Computed values

With DFT-PBEsol, we obtain for Ga4SiC4 in P63mc (+1.5% biaxial strain in the (0001) plane) a volume per atom of 12.1 Å^3/atom.